Q: What does EAM (force field) give for Ta2PtAg3 (space group R-3m)?
A: The shear modulus (Hill average) is 46.28 GPa, the Young's modulus (Hill average) is 126.8 GPa, the elastic constant C11 is 233.5 GPa, the elastic constant C12 is 134.9 GPa, the elastic constant C13 is 126.4 GPa and the elastic constant C33 is 225.0 GPa.